Simulation summary

Formula; Case; Functional; Remark; Isotropic ¹¹⁵In hyperfine coupling [MHz]; Principal ¹¹⁵In hyperfine value (smallest in size) [MHz]; Principal ¹¹⁵In hyperfine value (middle in size) [MHz]; Principal ¹¹⁵In hyperfine value (largest in size) [MHz]
amorphous InGaZnO₄ (a-InGaZnO₄); "In atom (neighbours O at 2.10, 2.13, 2.15, 2.18, 2.29 and 2.31 Å; nearest metal Zn at 3.10 Å; 4.4 Å from the defect) at an O vacancy holding one H (charge 0; as H on metal; the missing O was bonded to 1 In, 1 Ga and 1 Zn; nearest metals Ga at 1.6 Å, In at 1.8 Å, Ga at 2.6 Å, Ga at 3.5 Å and Ga at 3.6 Å)"; r2SCAN meta-GGA; "not checked against measurements; a learned potential made the glass; the structure isn't a minimum in HSE06; this method's Ga and In couplings were 30 to 70% too small in two measured radicals; the isotropic part lacks core polarization; this form is never the stable one in HSE06"; 75.6; 74.0; 74.3; 78.4